Simulation summary

diamond-cubic Ge (Fd-3m, #227), substitutional Hg impurity (Hg_Ge), at the measured lattice, charge 0, spin 1, about C3v symmetry, nucleus: Ge with 4 Ge at 2.43 to 2.46 Å, 3.99 Å from the atom with the most spin, mean of 3 alike by HSE06 hybrid DFT (remark: the ground state is unsure; probably depends on the cell's size; sensitive to the k-mesh; the isotropic part lacks core polarization) → a_iso(⁷³Ge) -0.81 MHz, ⁷³Ge dipolar hyperfine constant T (A∥ = a_iso + 2T) -0.48 MHz